Q: What does r2SCAN give for an O atom (bonded to 1 Ga and 2 Zn; to 2 Ga and 2 Zn without the defect; 3.55 Å from the defect) at interstitial H (charge -1; as a hydroxyl; nearest metals Zn at 2.3 Å, Ga at 2.4 Å, Zn at 2.9 Å, Ga at 2.9 Å and Ga at 3.1 Å) in amorphous gallium zinc oxide with an atomic Ga:Zn ratio of 2:1 (remark: not checked against measurements; a learned potential made the glass; metals trap two of the electrons; includes a lasting rearrangement of the glass; without the cell's charged background, about 0.2 eV higher per unit of positive charge; with the core hole its sign may differ)?
A: The initial-state O 1s binding-energy shift (relative to its element's mean in the defect-free film) is -0.60 eV and the initial-state O 1s binding-energy shift (relative to the same atom without the defect) is -0.52 eV.

Q: What does r2SCAN give for an O atom (bonded to 3 Ga; 2.81 Å from the defect) at an O vacancy holding one H (charge +1; as H on metal; the missing O was bonded to 3 Ga; nearest metals Ga at 1.5 Å, Ga at 1.9 Å, Ga at 3.4 Å, Ga at 3.6 Å and Ga at 3.6 Å) in amorphous In-Ga oxide (In:Ga = 1:5) (remark: not checked against measurements; a learned potential made the glass; includes a lasting rearrangement of the glass; without the cell's charged background, about 0.2 eV higher per unit of positive charge; with the core hole its sign may differ)?
A: The initial-state O 1s binding-energy shift (relative to its element's mean in the defect-free film) is 0.38 eV and the initial-state O 1s binding-energy shift (relative to the same atom without the defect) is -0.12 eV.

Task: estimate the r2SCAN result for an O atom (of a hydroxyl; neighbours Zn at 2.07 Å (which has 5 O), Zn at 2.17 Å (4 O), In at 2.21 Å (5 O); H at 0.982 Å; 0.98 Å from the defect) at interstitial H (charge -1; as a hydroxyl; nearest metals In at 2.4 Å, In at 2.5 Å, Zn at 2.6 Å, Zn at 2.8 Å and In at 3.0 Å) in amorphous In-Zn oxide (In:Zn = 1:3) (remark: not checked against measurements; a learned potential made the glass; it may ionize in a larger cell; metals trap two of the electrons, and in HSE06 such forms are almost never as stable as charge +1; without the cell's charged background, about 0.2 eV higher per unit of positive charge; with the core hole its sign may differ).
Answer: initial-state O 1s binding-energy shift (relative to its element's mean in the defect-free film) 0.48 eV and initial-state O 1s binding-energy shift (relative to the same atom without the defect) -0.12 eV

Q: What does r2SCAN give for an O atom (bonded to 1 In, 1 Ga and 1 Zn; 2.93 Å from the defect) at an O vacancy with one H 3.2 Å away (charge -1; as H on metal; the missing O was bonded to 3 In and 1 Ga; the metals nearest to the vacant site are Zn at 1.4 Å, In at 1.8 Å, In at 2.3 Å, Ga at 3.0 Å and Ga at 3.5 Å) in low-density amorphous InGaZnO4 (5.53 g/cm³) (remark: not checked against measurements; a learned potential made the glass; metals trap two of the electrons, and in HSE06 such forms are almost never as stable as charge +1; includes a lasting rearrangement of the glass; without the cell's charged background, about 0.2 eV higher per unit of positive charge; with the core hole its sign may differ)?
A: The initial-state O 1s binding-energy shift (relative to its element's mean in the defect-free film) is -0.68 eV and the initial-state O 1s binding-energy shift (relative to the same atom without the defect) is -0.25 eV.

Task: estimate the r2SCAN result for an O atom (bonded to 2 In and 2 Ga; 3.84 Å from the defect) at interstitial H (charge -1; as H on metal; nearest metals Ga at 1.7 Å, Ga at 2.0 Å, In at 3.1 Å, In at 3.1 Å and In at 3.3 Å) in amorphous indium gallium oxide with an atomic In:Ga ratio of 1:1 (remark: not checked against measurements; a learned potential made the glass; usually not the lowest form at this charge; without the cell's charged background, about 0.2 eV higher per unit of positive charge; with the core hole its sign may differ).
Answer: initial-state O 1s binding-energy shift (relative to its element's mean in the defect-free film) -0.30 eV and initial-state O 1s binding-energy shift (relative to the same atom without the defect) -0.23 eV

Task: estimate the r2SCAN result for an O atom (bonded to 1 In and 2 Ga; 3.92 Å from the defect) at interstitial H (charge -1; as H on metal; nearest metals In at 1.9 Å, In at 1.9 Å, In at 2.8 Å, Ga at 3.0 Å and Ga at 3.1 Å) in amorphous In-Ga-Zn oxide (In:Ga:Zn = 2:3:1) (remark: not checked against measurements; a learned potential made the glass; usually not the lowest form at this charge; includes a lasting rearrangement of the glass; without the cell's charged background, about 0.2 eV higher per unit of positive charge; with the core hole its sign may differ).
Answer: initial-state O 1s binding-energy shift (relative to its element's mean in the defect-free film) -0.13 eV and initial-state O 1s binding-energy shift (relative to the same atom without the defect) 0.20 eV

Q: What does r2SCAN give for an O atom (bonded to 3 In and 1 Ga; 3.61 Å from the defect) at interstitial H (charge -1; as H on metal; nearest metals In at 1.7 Å, Ga at 2.6 Å, In at 2.8 Å, In at 3.0 Å and In at 3.4 Å) in amorphous indium gallium oxide with an atomic In:Ga ratio of 2:1 (remark: not checked against measurements; a learned potential made the glass; usually not the lowest form at this charge; includes a lasting rearrangement of the glass; without the cell's charged background, about 0.2 eV higher per unit of positive charge; with the core hole its sign may differ)?
A: The initial-state O 1s binding-energy shift (relative to its element's mean in the defect-free film) is -0.05 eV and the initial-state O 1s binding-energy shift (relative to the same atom without the defect) is -0.10 eV.

Q: What does r2SCAN give for an O atom (bonded to 1 In, 1 Ga and 1 Zn; to 2 In and 1 Ga without the defect; 2.85 Å from the defect) at interstitial H (charge -1; as a hydroxyl; nearest metals Ga at 2.5 Å, In at 2.7 Å, In at 2.9 Å, In at 2.9 Å and In at 2.9 Å) in amorphous mixed oxide of indium, gallium and zinc in the atomic proportions 10:1:1 (remark: not checked against measurements; a learned potential made the glass; metals trap two of the electrons, and in HSE06 such forms are almost never as stable as charge +1; without the cell's charged background, about 0.2 eV higher per unit of positive charge; with the core hole its sign may differ)?
A: The initial-state O 1s binding-energy shift (relative to its element's mean in the defect-free film) is -0.35 eV and the initial-state O 1s binding-energy shift (relative to the same atom without the defect) is -0.24 eV.

Task: estimate the r2SCAN result for an O atom (bonded to 3 In and 1 Ga; to 4 In and 1 Ga without the defect; 2.55 Å from the defect) at an O vacancy holding two H (charge +2; as one H on metal and a hydroxyl; the missing O was bonded to 3 In; nearest metals In at 2.1 Å, In at 2.1 Å, In at 2.2 Å, In at 3.0 Å and In at 3.5 Å) in amorphous mixed oxide of indium, gallium and zinc in the atomic proportions 4:1:1 (remark: not checked against measurements; a learned potential made the glass; the structure isn't a minimum in HSE06; without the cell's charged background, about 0.2 eV higher per unit of positive charge; with the core hole its sign may differ).
Answer: initial-state O 1s binding-energy shift (relative to its element's mean in the defect-free film) 0.80 eV and initial-state O 1s binding-energy shift (relative to the same atom without the defect) 0.34 eV

Task: estimate the r2SCAN result for an O atom (bonded to 1 Ga and 2 Zn; 1.81 Å from the defect) at interstitial H (charge +1; as a hydroxyl; nearest metals Zn at 2.4 Å, Ga at 2.5 Å, In at 2.7 Å, Zn at 2.8 Å and Zn at 2.9 Å) in amorphous mixed oxide of indium, gallium and zinc in the atomic proportions 1:2:1 (remark: not checked against measurements; a learned potential made the glass; without the cell's charged background, about 0.2 eV higher per unit of positive charge; with the core hole its sign may differ).
Answer: initial-state O 1s binding-energy shift (relative to its element's mean in the defect-free film) 0.10 eV and initial-state O 1s binding-energy shift (relative to the same atom without the defect) 0.30 eV

Task: estimate the r2SCAN result for an O atom (bonded to 2 In and 2 Ga; 2.76 Å from the defect) at an O vacancy with one H 2.8 Å away (charge -1; as H on metal; the missing O was bonded to 3 In; the metals nearest to the vacant site are In at 1.9 Å, In at 2.0 Å, In at 2.5 Å, In at 3.1 Å and In at 3.2 Å) in amorphous mixed oxide of indium, gallium and zinc in the atomic proportions 4:2:3 (remark: not checked against measurements; a learned potential made the glass; metals trap two of the electrons, and in HSE06 such forms are almost never as stable as charge +1; without the cell's charged background, about 0.2 eV higher per unit of positive charge; with the core hole its sign may differ).
Answer: initial-state O 1s binding-energy shift (relative to its element's mean in the defect-free film) -0.36 eV and initial-state O 1s binding-energy shift (relative to the same atom without the defect) -0.27 eV

Task: estimate the r2SCAN result for an O atom (bonded to 2 Ga and 1 Zn; 1.84 Å from the defect) at an O vacancy (charge +2; the missing O was bonded to 1 Ga and 3 Zn; nearest metals Zn at 2.2 Å, Ga at 2.2 Å, Zn at 2.2 Å, Zn at 2.6 Å and Ga at 3.2 Å) in amorphous In-Ga-Zn oxide (In:Ga:Zn = 2:1:3) (remark: not checked against measurements; a learned potential made the glass; includes a lasting rearrangement of the glass; without the cell's charged background, about 0.2 eV higher per unit of positive charge; with the core hole its sign may differ).
Answer: initial-state O 1s binding-energy shift (relative to its element's mean in the defect-free film) 0.45 eV and initial-state O 1s binding-energy shift (relative to the same atom without the defect) 0.70 eV

Q: What does r2SCAN give for an O atom (bonded to 2 In and 2 Zn; 2.58 Å from the defect) at an O vacancy with one H 2.1 Å away (charge -1; as H on metal; the missing O was bonded to 2 Ga and 1 Zn; the metals nearest to the vacant site are Ga at 1.4 Å, Ga at 1.4 Å, Zn at 2.1 Å, In at 3.1 Å and Zn at 3.1 Å) in amorphous mixed oxide of indium, gallium and zinc in the atomic proportions 1:1:2 (remark: not checked against measurements; a learned potential made the glass; metals trap two of the electrons, and in HSE06 such forms are almost never as stable as charge +1; without the cell's charged background, about 0.2 eV higher per unit of positive charge; with the core hole its sign may differ)?
A: The initial-state O 1s binding-energy shift (relative to its element's mean in the defect-free film) is 0.11 eV and the initial-state O 1s binding-energy shift (relative to the same atom without the defect) is 0.29 eV.

Task: estimate the r2SCAN result for an O atom (bonded to 3 In and 1 Ga; 3.56 Å from the defect) at an O vacancy holding two H (charge +2; as one H on metal and a hydroxyl; the missing O was bonded to 3 In and 1 Ga; nearest metals In at 2.1 Å, In at 2.2 Å, Ga at 2.4 Å, In at 2.4 Å and Ga at 3.7 Å) in amorphous mixed oxide of indium, gallium and zinc in the atomic proportions 3:2:1 (remark: not checked against measurements; a learned potential made the glass; without the cell's charged background, about 0.2 eV higher per unit of positive charge; with the core hole its sign may differ).
Answer: initial-state O 1s binding-energy shift (relative to its element's mean in the defect-free film) 0.45 eV and initial-state O 1s binding-energy shift (relative to the same atom without the defect) 0.09 eV

Q: What does r2SCAN give for an O atom (bonded to 1 Ga and 3 Zn; 3.45 Å from the defect) at interstitial H (charge +1; as a hydroxyl; nearest metals Zn at 2.2 Å, Ga at 2.5 Å, Zn at 2.5 Å, Zn at 2.9 Å and Ga at 3.0 Å) in amorphous gallium zinc oxide with an atomic Ga:Zn ratio of 1:2 (remark: not checked against measurements; a learned potential made the glass; without the cell's charged background, about 0.2 eV higher per unit of positive charge; with the core hole its sign may differ)?
A: The initial-state O 1s binding-energy shift (relative to its element's mean in the defect-free film) is 0.10 eV and the initial-state O 1s binding-energy shift (relative to the same atom without the defect) is 0.06 eV.

Task: estimate the r2SCAN result for an O atom (bonded to 4 In; 3.42 Å from the defect) at interstitial H (charge -1; as a hydroxyl; nearest metals In at 2.5 Å, In at 2.7 Å, In at 2.9 Å, In at 2.9 Å and In at 3.1 Å) in amorphous In2O3 (remark: not checked against measurements; a learned potential made the glass; the structure isn't a minimum in HSE06; it may ionize in a larger cell; metals trap two of the electrons, and in HSE06 such forms are almost never as stable as charge +1; without the cell's charged background, about 0.2 eV higher per unit of positive charge; with the core hole its sign may differ).
Answer: initial-state O 1s binding-energy shift (relative to its element's mean in the defect-free film) 0.16 eV and initial-state O 1s binding-energy shift (relative to the same atom without the defect) 0.01 eV